Simulation summary

## Pt9PdSc2 (space group No. 123)
DFT-r2SCAN results
plasma frequency: 4.42 eV
rms Fermi velocity: 3.49 ×10⁵ m/s
resistivity times mean free path: 10.0 ×10⁻¹⁶ Ω m²
lowest plasma frequency: 3.42 eV
highest plasma frequency: 4.84 eV
resistivity times mean free path along best axis: 8.65 ×10⁻¹⁶ Ω m²

## Ga4La2Ba6O15 (space group No. 9)
DFT-r2SCAN results
hole mass (at 5° from the normal to the bc plane): 3.5 m_e
hole mass (at 5° from c): 6.3 m_e
hole mass (along b): 17 m_e

## Zn3AuNi (space group No. 11)
DFT-r2SCAN results
wavelength (dip in reflectance): 560 nm
reflectance (dip in reflectance): 57 %

## YLuO3 (space group No. 62)
DFT-r2SCAN results
electron mass (along b): 0.44 m_e
electron mass (along c): 0.49 m_e
electron mass (along a): 0.64 m_e

## ZrMg6Sc5 (space group No. 65)
DFT-r2SCAN results
mean Bader charge (Sc): 0.95 e
mean Bader charge (Mg): -0.17 e
mean Bader charge (Zr): -3.70 e

## Cu2TeS3 (space group No. 9)
DFT-r2SCAN results
volume: 20 Å³/atom

## CsS3 (space group No. 2)
r2SCAN+rVV10 results
mean Bader basin volume (Cs): 37.2 Å³
mean Bader basin volume (S): 28.9 Å³

## CsGaUO2(PO4)2 (space group P-1)
DFT-r2SCAN results
elastic constant (C11): 43.8 GPa
elastic constant (C12): 15.7 GPa
elastic constant (C13): 23.8 GPa
elastic constant (C22): 48.1 GPa
elastic constant (C23): 26.5 GPa
elastic constant (C33): 87.0 GPa

## URh2Li2S6 (space group No. 12)
DFT-r2SCAN results
electron mass (at 7° from the normal to the bc plane): 1.3 m_e
electron mass (along b): 1.7 m_e
electron mass (at 7° from c): 4.7 m_e

## AgPt2Pd (space group No. 166)
r2SCAN+SOC results
magnetic anisotropy constant: -1.01 MJ/m³
magnetic anisotropy energy: -0.39 meV per magnetic atom
spin magnetisation: 0.10 T

## nitrate of potash phase IV (space group No. 62)
DFT-r2SCAN results
field gradient Vzz (K): 1.40 ×10²¹ V/m²
field gradient's asymmetry (K): 0.99
quadrupole coupling size (K): 2.04 MHz
highest NQR line (K): 1.18 MHz
field gradient Vzz (N): -0.147 ×10²¹ V/m²
field gradient's asymmetry (N): 0.74

## Y3Pt3Al8 (space group C2/m)
DFT-r2SCAN results
electrons per atom (filled shells, Y 4d): 2.2
band centre from the Fermi level (filled shells, Y 4d): -2.66 eV
electrons per atom (filled shells, Pt 5d): 9.0
band centre from the Fermi level (filled shells, Pt 5d): -4.13 eV
electrons per atom (filled shells, Al 3p): 2.2
band centre from the Fermi level (filled shells, Al 3p): -3.52 eV